Calculated properties

Compound, Symmetry, Method, Result
Cs₂Li₂SnCl₆, #12, r2SCAN+rVV10, volume per atom 30.6 Å³/atom
Ca₄Pt, #221, r2SCAN, Fermi-level DOS projected onto Ca 3d orbitals (per eV per Ca atom) 0.49; Fermi-level DOS projected onto Pt 5d orbitals (per eV per Pt atom) 0.068
C₁₀H₁₀Ag₃N₃O₁₂S₂, #7, r2SCAN+rVV10, valence-band separation Ev1 − Ev2 0.00 eV
ScMnRuSi₂, #119, r2SCAN, Vzz(Si) -0.55 ×10²¹ V/m²; Si-site field-gradient asymmetry parameter 0.72
Tl2CuCl3F, Immm, r2SCAN+U, mean atoms-in-molecules (AIM) charge on Tl 0.76 e; mean atoms-in-molecules (AIM) charge on Cu 1.23 e; mean atoms-in-molecules (AIM) charge on Cl -0.67 e; mean atoms-in-molecules (AIM) charge on F -0.74 e
Sb₂P₄O₁₃, #15, r2SCAN+rVV10 shifted to the HSE06 gap, "n (λ = 589 nm, E at 47° to a) 1.73; n at 589 nm along the indicatrix axis 29° from the crystallographic c axis 1.78; b-axis refractive index at 589 nm 1.81"
Ca₂BiS, #166, r2SCAN+rVV10, "CIE 1976 lightness 65; a* 16; CIELAB yellow-blue coordinate b* 22; CIE 1976 a,b chroma 27"
Fe4SnAs12, Im-3, r2SCAN, formation energy -0.05 eV per atom
Cs₂NaTlF₆, #225, HSE06, calculated direct band gap 5.66 eV; bandgap calculated with spin–orbit coupling (SOC) 5.64 eV; calculated Eg^dir (with SOC) 5.64 eV
Pd2ScF8, C2/m, r2SCAN, first-neighbor distance r(Pd–F) 1.94 Å; first-neighbor distance r(Sc–F) 2.01 Å
Pd₃As₂S₈, #164, r2SCAN+SOC, VB spin splitting 0.00 meV; linear-in-k valence-band spin-splitting parameter 0.00 eV Å; conduction-band spin splitting 0.00 meV; CB spin-splitting coefficient α 0.00 eV Å
Rb₃Cu₂MgCl₉, #164, r2SCAN shifted to the HSE06 gap, no(589 nm) 0.69; refractive index along the c axis at 589 nm 1.16